DFT results

Calculations on As on the Te site (site 1 of 4) in MoTe4Ti (#164) (1 in 24) with DFT-LDA (remark: doubtful: it includes the strain energy of another functional's geometry) yield an energy of substitution of 0.8 eV. Calculations on the (10-10) surface of Zr3Rh2PdAl3 (P-62m) (6.2 Å film) with TASK yield an electronic density of states near the Fermi level (within about 0.2 eV) of 0.838 states/eV per atom. Calculations on neutral antisite Au on the Ga sublattice in AuGaSc (#194) (36-atom cell) with r²SCAN yield a mean outward NN displacement Δr around the defect of 0.145 Å and a maximum change in position of a host atom of 0.203 Å. With GGA-PBEsol, we obtain for AlGe2V8 (#12) a Debye temperature (elastic) of 499.0 K. Calculations on Pd3AsSe (C2/m) with r²SCAN (remark: without LO-TO splitting) yield a highest-frequency Γ mode without LO–TO splitting of 263 cm-1. Calculations on the (100) surface of Sc2Cr2CSi2 (C2/m) (4.2 Å film) with SevenNet-0 (machine-learned potential) yield a surface energy per unit area of 2.6 J m-2. With GGA-PBEsol, we obtain for the neutral Nb vacancy in FeNb2PtSn2 (#122) (24-atom cell) (remark: doubtful: the moment doesn't fit the electron count, so bands are partly filled on this k-mesh) a computed HOMO-LUMO gap of 0.000 eV. With r2SCAN+SOC, we obtain for the neutral Hg vacancy in CdHgSe2 (#122) (32-atom cell, from the pure elements) (remark: doubtful: it includes the strain energy of another functional's geometry) an E_f of 2.5 eV. Calculations on the neutral H interstitial in Ge2SiSn (#38) (32-atom cell, from the pure elements) with r²SCAN yield an E_f of 1.4 eV. With r²SCAN, we obtain for CN3Nb3W (11-20) (#156) (7.3 Å film) an electronic density of states near the Fermi level (within about 0.2 eV) of 0.514 states/eV per atom. Calculations on CoNi7 (#225) with MEAM (force field) yield an enthalpy of mixing ΔH_mix with respect to pure Fm-3m nickel and Fm-3m cobalt of -4.787 meV/atom, a Poisson's ratio (Voigt–Reuss–Hill average) of 0.292, a vL (polycrystal) of 6.000 km/s, a polycrystalline transverse sound velocity of 3.252 km/s and a Debye temperature (elastic) of 486.5 K. With HSEsol, we obtain for a sheet of H2S2SeTh2 (#166) (3 layers) a computed smallest direct gap of 3.603 eV and a hole effective mass (harmonic mean over directions) of 0.895 m_e. With HSE, we obtain for P on the C site (next to 6 Nb) in Al2C2Nb3W (#156) (1 in 8) an energy of substitution of 1.8 eV. With PBEsol+D3, we obtain for the neutral Sb vacancy in BGaPSb (#156) (36-atom cell, from the pure elements) (remark: doubtful: it includes the strain energy of another functional's geometry) an E_f of 4.3 eV. Calculations on GdKS2 (11-20) (#166) (4.0 Å film) with GGA-PBEsol yield a maximum site-projected spin moment of 6.925 μ_B. With optB86b-vdW, we obtain for neutral antisite Ge on the Te sublattice (next to 3 Ag and 3 Sb) in Ag4GeSb3Te8 (#166) (32-atom cell, from the pure elements) (remark: doubtful: it includes the strain energy of another functional's geometry) an E_f of 1.0 eV. Calculations on the neutral C interstitial in Ca4Cu3Zn (#25) (32-atom cell) with MS0 yield an electronic density of states near the Fermi level (within about 0.4 eV) of 0.540 states/eV per atom. With HSE03, we obtain for Ga2Mg3Pd3 (001) (#63) (6.5 Å film) a workfunction of 4.3 eV. With MN15-L, we obtain for the neutral Sn vacancy in AgAlSe4Sn (#74) (28-atom cell) a computed largest gap near EF of 0.461 eV and a computed HOMO-LUMO gap of 0.000 eV. Experimentally, undoped AgAlSe4Sn (tetragonal) has a band gap of 1.85 eV. With r2SCAN+D3(BJ), we obtain for a sheet of GeRhTe3 (R-3) (1 layer) an ionization potential of 5.1 eV. Calculations on S2SeZn3 (#4) with SG4 yield a computed largest gap near EF of 1.767 eV and a computed HOMO-LUMO gap of 1.767 eV. Calculations on S on the N site (site 5 of 6) in BaN3W (#1) (1 in 18) with r²SCAN yield a cell parameter a of 3.734 Å, a b-axis length of 6.659 Å, a lattice parameter c of 7.022 Å, a mean dopant–nearest-neighbour distance of 1.733 Å and a relative change in mean atomic volume of 3.833 %. Calculations on MoSi2-type PdTi2 with optB88-vdW yield an electronic density of states near the Fermi level (within about 0.4 eV) of 0.811 states/eV per atom. With r²SCAN, we obtain for Ga substituting for Ti in Ti3Se4 (P63/m) (5.56% Ga) an electronic density of states near the Fermi level (within about 0.4 eV) of 0.638 states/eV per atom.